Simulation summary

We ran r2SCAN+rVV10 on one HCl molecule in Si28B6P4O75 glass (a borophosphosilicate with Si, B and P in the atomic proportions 14:3:2) (lowest-energy interstitial site of one cell, centre 3.12 Å from the nearest pristine host atom, shortest contact with the host H···O 1.72 Å) (remark: not checked against measurements; the glass is a bond-switching model; for the intact gas, which may also react with the glass) and found that its binding energy of the dissolved species in the host (free gas as zero, negative if bound) is -0.59 eV and its E_sol(with ZPE) − E_sol(without ZPE) is 0.06 eV.
When La_i in amorphous SiO2 (q = +3, midgap Fermi level, mean over the most stable site in each supercell) is calculated with PBEsol on r2SCAN geometries (remark: not checked against measurements; a learned potential made the glass), the insertion energy relative to bulk La is 0.14 eV and the E_sol (ref. free La atom) is -4.61 eV.
When the gas-phase reaction ZnMeCl → ZnMe + Cl is calculated with ωB97M(2)//PBE0-D3(BJ), the BDE at 298 K is 457.7 kJ mol⁻¹.
We ran scalar-relativistic r2SCAN on the Cr + Zn system (two neutral atoms in free space) (spin treatment: unrestricted, state: lowest found) (remark: spin-contaminated, so the true ground state's may differ) and found that its excess of α over β electrons at an interatomic distance of 0.5 Å is 2, its excess of α over β electrons at an interatomic distance of 1.2 Å is 2 and its excess of α over β electrons at an interatomic distance of 1.3 Å is 4.